Calculated properties

Mn2C (#140) by HSE06 hybrid DFT (remark: doubtful: it relaxed to a cell whose proportions differ from the given one's by over 8%) -> lowest zone-center optical phonon frequency (negative if imaginary) -106.8 1/cm
zinc-blende ZnS (F-43m) by PBE0 -> theoretical band gap E_g 4.1 eV [lab value: band gap 3.7 eV (zincblende, 300 K)]
ordered Ga0.2Al0.8P0.4As0.6 (#119), uniaxial strain ε = +1.5% along [110] by DFT (PBEsol) -> lowest zone-center optical phonon frequency (negative if imaginary) 71.76 1/cm, relative permittivity ε_r (electronic contribution, averaged over directions) 9.564, n_avg (long-wavelength limit, mean over directions) 3.092
molybdenum hemicarbide (#166) by r2SCAN meta-GGA -> electronic DOS in a window of about ±0.2 eV centered on the Fermi energy 0.520 states/eV per atom, average electron speed at the Fermi level 5.584 10⁵ m/s, unscreened plasma energy averaged over polarisation directions 6.125 eV, ħω_p,ab 6.521 eV, c-axis Drude plasma frequency 5.243 eV, direction-averaged resistivity scaling figure of merit (ρ_0λ) 8.210 10⁻¹⁶ Ω m²
sodium tellurate(VI) (#121) by DFT (PBEsol) -> c33 20.68 GPa, c44 5.88 GPa, Poisson's ratio (Voigt–Reuss–Hill average) 0.384, longitudinal sound speed in the polycrystalline material 3.227 km/s, transverse wave speed c_T in a polycrystalline solid 1.401 km/s, Debye characteristic temperature from elastic data 175.5 K
AgTi2 (#139) by TM -> electronic DOS in a window of about ±0.2 eV centered on the Fermi energy 0.634 states/eV per atom, average electron speed at the Fermi level 3.442 10⁵ m/s
elemental ruthenium, uniaxial strain ε = +3% along [11-20] by DFT-LDA (remark: without LO-TO splitting) -> maximum zone-center phonon frequency (no LO-TO splitting) 271 1/cm
Cd2BeO3 (#44) by r²SCAN+rVV10 -> electron band mass 0.20 m_e